First-principles data

A neutral silicon-on-germanium antisite in Si$_2$GeO$_6$ (space group C2) (36 atoms/cell) was studied in DFT-LDA, where its calculated max. energy gap near E$_F$ equals 4.602 eV and its calculated E$_{LUMO}$ − E$_{HOMO}$ equals 4.602 eV.

Within DFT (PBEsol), a neutral chlorine self-interstitial in ordered CsCl$_{0.5}$I$_{0.5}$ (space group R$\bar{3}$m) (28 atoms/cell) is found to have a calculated max. energy gap near E$_F$ of 3.666 eV and a calculated E$_{LUMO}$ − E$_{HOMO}$ of 0.000 eV.

cubic GaN was studied in DFT (PBEsol), where its calculated max. energy gap near E$_F$ equals 1.723 eV and its calculated E$_{LUMO}$ − E$_{HOMO}$ equals 1.723 eV. When GaN (F-43m) is measured, the band gap is 3.28 eV (zincblende, 0 K).

Within PBE+D3, a neutral tellurium monovacancy (site 6 of 6) in a sheet of BiSb$_3$Te$_6$ (20 atoms/cell) is found to have a calculated max. energy gap near E$_F$ of 0.314 eV and a calculated E$_{LUMO}$ − E$_{HOMO}$ of 0.314 eV.